We ran r2SCAN+rVV10 on Cs3AgHg2Cl8 in P-3m1 and found that its hole mass (in the ab plane) is 1.8 m_e and its hole mass (along c) is 13 m_e.